{"compound": "monoclinic HfSiN2O", "space_group": "#9", "method": "GGA-PBEsol", "remark": "doubtful", "hole eff. mass (directional harmonic avg.) [mₑ]": 1.867}
{"compound": "tetragonal PbLa2GeO6", "space_group": "#123", "method": "DFT-LDA", "remark": "doubtful: it includes the strain energy of another functional's geometry", "formation energy from the elements [eV/atom]": -2.19}
{"compound": "tetragonal NbHf3O8", "space_group": "#121", "method": "r2SCAN meta-GGA", "remark": "doubtful: it includes the strain energy of another functional's geometry", "formation energy from the elements [eV/atom]": -3.50}
{"compound": "cubic Sr4Te3Se", "space_group": "#221", "method": "GGA-PBEsol", "Hill-averaged Poisson ratio": 0.244, "polycrystalline longitudinal sound velocity [km s⁻¹]": 3.749, "vt (polycrystal) [km s⁻¹]": 2.183, "Debye temperature from elastic wave velocities [K]": 221.0}
{"compound": "rhombohedral AlInNBr", "space_group": "#160", "method": "rev-vdW-DF2", "V/N [Å³/atom]": 21.2}
{"compound": "tetragonal SnHf3O8", "space_group": "#115", "method": "GGA-PBEsol", "CBM effective mass [mₑ]": 0.44}
{"compound": "rhombohedral thallium bismuth disulfide", "space_group": "#166", "observed": "band gap = 0.4 eV", "method": "r2SCAN meta-GGA", "calculated Eg (direct) [eV]": 0.728}
{"compound": "tetragonal Hf2BiNaO6", "space_group": "#99", "method": "GGA-PBEsol", "V/N [Å³/atom]": 13.8}
{"compound": "C14 Cr2Ta", "system": "biaxially strained by -1.2% in the (11-20) plane", "method": "GGA-PBE", "calculated band gap [eV]": 0.00}
{"compound": "Sr2SnTiO6", "space_group": "I4/m", "method": "DFT-LDA", "remark": "doubtful: it includes the strain energy of another functional's geometry", "formation energy from the elements [eV/atom]": -3.17}
{"compound": "tetragonal GeTi2SnO6", "space_group": "#123", "method": "HSE06 hybrid DFT", "calculated band gap [eV]": 2.38}
{"compound": "zinc-blende SiGe", "space_group": "#216", "method": "GGA-PBEsol", "calculated density [g/cm3]": 3.936, "average nearest-neighbor distance ⟨dNN⟩ [Å]": 2.399, "length of lattice vector a [Å]": 5.539, "average of the 4 shortest interatomic distances from the Si site [Å]": 2.399}
{"compound": "WTiCN", "space_group": "P-3m1", "system": "-0.75% biaxial strain in the (0001) plane", "method": "SevenNet-l3i5 (machine-learned potential)", "strain energy per atom [meV atom⁻¹]": 2.446, "avg. in-plane stress (+ = tension) [GPa]": -5.269}
{"compound": "vanadium(IV) oxide(R)", "observed": "density = 4.65 g/cm³ (C4 (rutile type)), a = 4.556, c = 2.86 Å (cell with a = b)", "method": "GGA-PBEsol", "calculated density [g/cm3]": 4.768, "average nearest-neighbor distance ⟨dNN⟩ [Å]": 1.906, "length of lattice vector a [Å]": 4.538, "unit-cell parameter c [Å]": 2.804, "average of the 6 shortest interatomic distances from the V site [Å]": 1.910}
{"compound": "rhombohedral HgPbS2", "space_group": "#160", "method": "GGA-PBE", "remark": "doubtful: it includes the strain energy of another functional's geometry", "formation energy from the elements [eV/atom]": -0.39}
{"compound": "orthorhombic Al3Cu2Pt", "space_group": "#42", "system": "pressure: 3 GPa", "method": "r2SCAN meta-GGA", "length of lattice vector a [Å]": 4.617, "unit cell dimension b [Å]": 8.316, "unit-cell parameter c [Å]": 8.600, "calculated density [g/cm3]": 8.110, "average nearest-neighbor distance ⟨dNN⟩ [Å]": 2.427, "minimum first-shell coordination distance d_min of Al [Å]": 2.428}
{"compound": "orthorhombic LiNa5S6", "space_group": "#38", "method": "GGA-PBEsol", "lowest zone-center optical phonon frequency (negative if imaginary) [1/cm]": -75.87}
{"compound": "orthorhombic cobalt(II) chromate", "space_group": "#63", "system": "biaxially strained by +1.6% in the (010) plane", "method": "GGA-PBE", "longest Cr bond length in the first coordination shell [Å]": 1.724, "lattice strain perpendicular to the (010) planes [%]": -1.278}
{"compound": "monoclinic Mn3VAg4O8", "space_group": "#10", "method": "PBE+U", "V/N [Å³/atom]": 13.1}
{"compound": "GaNbO4", "space_group": "C2/m", "system": "+0.75% biaxial strain in the (010) plane", "method": "PET-OMat-S (machine-learned potential)", "strain energy per atom [meV atom⁻¹]": 1.160, "avg. in-plane stress (+ = tension) [GPa]": 1.908}
{"compound": "Cd4SSe2Te", "space_group": "Pm", "method": "rSCAN", "calculated band gap [eV]": 0.89}
{"compound": "orthorhombic AuLiTe", "space_group": "#63", "method": "GGA-PBEsol", "formation energy from the elements [eV/atom]": -0.43}
{"compound": "tetragonal Rh6CoMn", "space_group": "#123", "system": "lattice parameters set to MnCoPt6 values", "method": "r2SCAN meta-GGA", "average DOS within approximately ±0.2 eV of the Fermi level [states/eV per atom]": 1.179, "spin polarisation of the electronic states near the Fermi level [%]": -7.01, "largest local spin magnetic moment μ_spin [μB]": 4.008}
{"compound": "rhombohedral BST 50/50", "space_group": "#160", "system": "biaxially strained by -1% in the (0001) plane", "method": "PET-MAD-S 1.6 (machine-learned potential)", "strain energy per atom [meV atom⁻¹]": 2.554, "avg. in-plane stress (+ = tension) [GPa]": -3.389}
{"compound": "hexagonal Ir3Ti3GeSi2", "space_group": "#189", "method": "GGA-PBE", "formation energy from the elements [eV/atom]": -0.84}
{"compound": "monoclinic VTa3C4", "space_group": "#12", "system": "R-3m site ordering", "method": "LAK", "remark": "doubtful: it includes the strain energy of another functional's geometry", "energy relative to the ordered P21/m structure [meV atom⁻¹]": 0.965}
{"compound": "monoclinic Ga3Sc2Y3N8", "space_group": "#8", "method": "r2SCAN meta-GGA", "average of the 6 shortest interatomic distances from the Ga site [Å]": 2.345}
{"compound": "AlB2-type zirconium boride", "space_group": "#191", "system": "+2.4% uniaxial deformation along [11-20]", "method": "PET-OMat-S (machine-learned potential)", "remark": "without LO-TO splitting", "top zone-centre optical mode [1/cm]": 734}
{"compound": "monoclinic BiAuTe4", "space_group": "#10", "method": "GGA-PBE", "calculated band gap [eV]": 0.00}
{"compound": "trigonal In2PSb", "space_group": "#156", "method": "GGA-PBE", "V/N [Å³/atom]": 31.3}
{"compound": "cubic HfNiF6", "space_group": "#225", "method": "GGA-PBE", "bulk modulus [GPa]": 86}
{"compound": "rhombohedral silver cobaltite", "space_group": "#166", "system": "sheared by +4.5% between the [0001] and [11-20] axes", "method": "PET-OMat-S+D3(BJ) (machine-learned potential)", "strain energy per atom [meV atom⁻¹]": 1.451, "stress in shear [GPa]": 1.164}